{"formula": "trimethylsilylated α-cristobalite SiO2(101) (2.4 OSiMe3/nm², 2.4 OH/nm²)", "case": "C atom (in C4F6; bonded to 2 C and F) of reacted hexafluorobutadiene (turned into C5H3F6 (with CH3 from the slab, on Si)), areal coverage of 0.61 per square nanometer", "xc": "r2SCAN ΔSCF on r2SCAN+rVV10 geometries", "remark": "its lab check passed, but had no case like this; one of several forms of this termination; other products may be lower", "C 1s core ionization energy (relative to the vacuum level of the surface with no adsorbate, calibrated using one experimental peak) [eV]": 292.36}